First-principles data

* O vacancy with added N near the interface of amorphous SiO2 on β-Ga2O3(-201), 1.0 Å into the β-Ga2O3 from interface 1: TASK (remark: one site in one model; shallow levels aren't counted; the passivant doesn't stay bonded at the defect; includes a wider rearrangement of the stack; a more oxidized form may be more stable) stable charge state at E_F = VBM of β-Ga2O3 5 e, stable charge state q for E_F at conduction-band minimum of β-Ga2O3 -1 e